{"compound": "rhombohedral CSi9", "space_group": "R3m", "method": "DFT-HSE06", "calculated band gap [eV]": 0.0}
{"compound": "tetragonal ZrSnO4", "space_group": "I-4m2", "method": "DFT-r2SCAN", "lattice constant a [Å]": 3.973, "lattice constant c [Å]": 10.73, "density [g/cm³]": 5.369, "mean distance to the nearest neighbour [Å]": 2.060, "shortest distance from Zr to its first shell of neighbours [Å]": 2.070, "longest distance from Zr to its first shell of neighbours [Å]": 2.174}
{"compound": "tetragonal Hf2TiNbN", "space_group": "P4/mmm", "method": "SevenNet-0 (machine-learned potential)", "shear modulus (Hill average) [GPa]": 44.32, "Young's modulus (Hill average) [GPa]": 120.4, "elastic constant C11 [GPa]": 248.0, "elastic constant C12 [GPa]": 104.0, "elastic constant C13 [GPa]": 100.8, "elastic constant C33 [GPa]": 180.5}
{"compound": "B4AsP3", "space_group": "Cm", "method": "PET-OMAD-S (machine-learned potential)", "bulk modulus [GPa]": 153}
{"compound": "famatinite InGa3As4", "system": "external pressure of 6 GPa", "method": "DD-PBE0", "calculated band gap [eV]": 1.1, "experiment": "In0.25Ga0.75As (alloy, F-43m): band gap 1.18 eV (film, strained on GaAs, optical measurement)"}
{"compound": "orthorhombic Cd2Zn2S3Se", "space_group": "Cmm2", "system": "+2.4% [010] uniaxial strain", "method": "DFT-PBEsol", "energy relative to the unstrained cell [meV/atom]": 2.579, "uniaxial stress, positive in tension [GPa]": 1.521}
{"compound": "tetragonal TlF", "space_group": "P4/nmm", "system": "external pressure of 1 GPa", "method": "DFT-HSE06", "calculated band gap [eV]": 3.5}
{"compound": "hexagonal YNi2Al3", "space_group": "P6/mmm", "method": "BLYP", "volume [Å³/atom]": 17}
{"compound": "CsGaS2", "space_group": "R-3m", "method": "r2SCAN+rVV10", "calculated smallest direct gap [eV]": 2.237}
{"compound": "monoclinic MnTe5", "space_group": "P2/m", "method": "DFT-PBEsol", "net moment [μB/atom]": 0.0}
{"compound": "tetragonal IrCu7", "space_group": "P4/mmm", "method": "DFT (LDA)", "density of states within about 0.2 eV of the Fermi level [states/eV per atom]": 0.454}
{"compound": "tetragonal Hg5Zn2Se7", "space_group": "I-4m2", "method": "DFT-PBEsol", "bulk modulus [GPa]": 55}